Calculated properties

- corundum-type gallium oxide, substitutional nitrogen impurity at the oxygen site, charge -1, no free-carrier scattering, 1e20 defects/cm³, 300 K, relaxation-time approximation: HSE06 (partly with r2SCAN force constants) + T-matrix and Boltzmann transport (remark: the same calculation in r2SCAN missed its lab check on dopants that give free carriers; the defect's scattering is probably a little low) vibrational frequency below which modes carry 50% of the phonon heat flux 2.6 THz, MFP at the 50% point of the phonon thermal conductivity accumulation function 60 nm
- the gas-phase dissociative electron attachment e⁻ + CuCl(NH2) → Cu(NH2) + Cl⁻: r2SCAN-D4//ωB97X-D3(BJ) (remark: not checked against measurements; the double hybrid and the other functionals disagree) thermodynamic threshold energy at 0 K 0.43 eV
- the gas-phase dissociative ionization e⁻ + Fe(CO)4(OH2) → Fe(CO)4 + H2O⁺ + 2 e⁻: PBE0-D3(BJ)//ωB97X-D3(BJ) (remark: not checked against measurements; the double hybrid and the other functionals disagree; a ground state's spin is unsure) thermodynamic threshold energy at 0 K 12.69 eV
- silicon (Si), Hf(i) migration, path: the lowest for long-range travel, charge +1: HSE06 (remark: a change of spin could lower the barrier) diffusion energy barrier 2.55 eV
- amorphous indium-zinc oxide (2:1 In:Zn), O atom (of those within 4 Å) whose 1s level changes most at interstitial H (charge -1): LAK on r2SCAN geometries (remark: such values missed their lab check; a learned potential made the glass; some sites aren't minima in HSE06; most sites probably have a lower form) average absolute ¹⁷O quadrupole coupling constant C_Q for 8 sites 3.32 MHz, smallest absolute ¹⁷O quadrupole coupling constant C_Q among 8 sites 1.36 MHz, largest absolute ¹⁷O quadrupole coupling constant C_Q among 8 sites 5.00 MHz, ¹⁷O NQCC (C_Q) magnitude scatter (1σ, N = 8 sites) 1.33 MHz
- amorphous mixed oxide of indium, gallium and zinc in the atomic proportions 2:3:1, O atom (of a hydroxyl; neighbours Ga at 1.90 Å (which has 4 O), In at 2.12 Å (6 O); H at 1.004 Å; 1.0 Å from the defect) at interstitial H (charge -1; as a hydroxyl; nearest metals Ga at 2.5 Å, In at 2.5 Å, Ga at 2.6 Å, Ga at 3.0 Å and Ga at 3.0 Å): LAK on r2SCAN geometries (remark: such values missed their lab check; a learned potential made the glass; it may ionize in a larger cell; metals trap two of the electrons, and in HSE06 such forms are almost never as stable as charge +1) ¹⁷O quadrupolar coupling constant C_Q 5.84 MHz, EFG asymmetry parameter η 0.72
- decomposition of chemisorbed or physisorbed CH3CHCHC(CH3)O to surface-bound CH3CCHC(CH3)O and H on Co/Si-terminated CoSi(100): rev-vdW-DF2 (remark: this method missed its lab check) Ea from the adsorbed reactant 1.00 eV, apparent activation barrier, referenced to the gas-phase reactant -1.20 eV
- Si (Fd-3m) with Ga on 0.781% of the Si sites (3.9×10²⁰ cm⁻³), periodic array of neutral dopants, at the undoped r2SCAN lattice, no spin-orbit coupling: LAK on r2SCAN geometries (remark: not checked against measurements) Fermi-surface band velocity as a fraction of the undoped band's, corrected for folding by the dopant superlattice 0.95, unfolded spectral weight at the Fermi level 87 %, Ga character of the band at the Fermi surface 5.3 %, host band weight on the substitution site before doping (at the Fermi surface) 0.8 %
- Si–Si bond breaking by F⁻ attack on SiH2F-SiH3 in water (cluster model for Si), 3 further explicit waters, etchant at 1 mol/L, associative path: DLPNO-CCSD(T)/CBS//B3LYP-D4 plus ωB97M-V/SMD solvation (remark: this method missed its lab check) reactant-complex free energy at 25 °C, referenced to the free reactants 28.6 kJ mol⁻¹, free energy of intermediate 1 (adduct) at 25 °C with respect to the separated reactants 5.9 kJ mol⁻¹, Gibbs free energy of TS2 (Si–Si bond cleavage) relative to the separated reactants at 25 °C 61.6 kJ mol⁻¹, Gibbs free energy of the second intermediate (bond cleaved, new group on the central atom) relative to the separated reactants at 25 °C 55.3 kJ mol⁻¹, Gibbs free energy change ΔG from the free reactants to the 3rd intermediate (bond broken, central atom bearing a new group) at 25 °C 53.5 kJ mol⁻¹, fourth transition-state free energy with respect to infinitely separated reactants (2 hydrogen transfers, 25 °C) 63.4 kJ mol⁻¹
- (-111)-oriented monoclinic ZrO2 after surface hydroxylation (4.5 × 10¹⁴ OH/cm² in bridging sites), surface Zr atom (bonded to 7 O and H, and to Si of the adsorbate; 1.2 Å below the adsorbate-free surface's top heavy atom) beside reacted SiH2I2 (split into SiH2 (on O and Zr), I (on Zr) and I (with no bond to the surface)), coverage 0.75 per nm²: HSE06 ΔSCF on r2SCAN+rVV10 geometries (remark: its lab check passed, but had no case like this; other products may be lower; less sure, as electrons probably drifted into a level that the hole pulls down; less sure for a transition metal in a compound) Zr 3d5/2 chemical shift referenced to the substrate's own Zr 3d5/2 line 0.32 eV
- clean molybdenum (110) versus OH-terminated amorphous SiO2 (4.1 OH/nm²), initial uptake of MoO2Br2 after the inhibitor acetylacetone (enol) (100 Pa; a full layer wherever it stays), precursor at 10 Pa: transition-state theory on optB88-vdW//r2SCAN+rVV10 (no better than guessing on published processes) (remark: r2SCAN+rVV10 missed its lab check on sticking probabilities; first steps on ideal surfaces, not a film's selectivity; one patch of a glass that a learned potential made; the limits are for a further step that takes 1 s or no time; the slab has a lower form; this approach missed its lab check on selectivity; uptake on Mo(110) is rough) lower bound on log10(r_uptake on Mo(110) / r_uptake on SiO2) at 250 °C -7.8, lower bound on log10(r_uptake on Mo(110) / r_uptake on SiO2) at 400 °C -9.0, lower bound on log10(r_uptake on Mo(110) / r_uptake on SiO2) at 550 °C -9.8, upper limit of the common logarithm of the uptake rate on Mo(110) divided by that on SiO2, 250 °C 0.4, upper limit of the common logarithm of the uptake rate on Mo(110) divided by that on SiO2, 400 °C 0.3, upper limit of the common logarithm of the uptake rate on Mo(110) divided by that on SiO2, 550 °C 0.3
- atomic hydrogen bound to Mo(110) in the presence of 2.3 preadsorbed Cp ligands per nm², 1.75 nm² cell: rev-vdW-DF2 (remark: this method missed its lab check on clean surfaces) H2(g)-referenced formation energy -0.69 eV
- intermediate in the aqueous cleavage of the Si-C bond of Si(OH)3-CH=CH2 (a cluster model of a low-k film, as made or after a plasma) by F⁻, 3 further explicit waters, etchant at 1 mol/L, associative path; at this point: adduct: B3LYP-D4/C-PCM interatomic distance r(Si-C) for the bond to the departing group 1.881 Å, d(Si–F) of the new bond 1.792 Å, angle of the new bond relative to the bond to the leaving group 89 deg
- the gas-phase reaction Cu(iPr-amd)2 → Cu(iPr-amd) + iPr-amd, iPr-amd: N,N'-diisopropylacetamidinato: a collision-limit estimate on ωB97M(2)//PBE0-D3(BJ) (remark: not checked against measurements) log10 k∞ (s⁻¹), upper bound, 200 °C -6.6, log10 k∞ (s⁻¹), upper bound, 300 °C -1.7, log10 k∞ (s⁻¹), upper bound, 400 °C 1.7
- hexagonal boron nitride, gold interstitial defect: DD-RSH-CAM (remark: a lower state may be missing; this method missed its lab check) maximum stable charge state, q_max 1 e, lower limit of the stable charge states -1 e
- IGZO (InGaZnO4) [No. 10], oxygen vacancy complexed with a substitutional tin impurity at the indium site, with its cations ordered, on the In site with 6 O neighbours at a mean 2.19 Å and the O site with 3 In + 1 Zn neighbours at a mean 2.12 Å, net spin 1 μB at charge +2 and 0 μB at charge +1: HSE06 (remark: one charge is never the lowest (negative U); the pair isn't bound at some charges; such energies were too low in their lab check) vertical emission energy for recombination of a conduction band electron with the defect in charge state +2 0.16 eV, vertical excitation energy from the defect level to the CBM, initial charge state +1 2.11 eV, vertical photoluminescence energy for hole capture at charge +1 0.91 eV, vertical absorption energy for exciting a valence band electron to the defect at charge +2 2.86 eV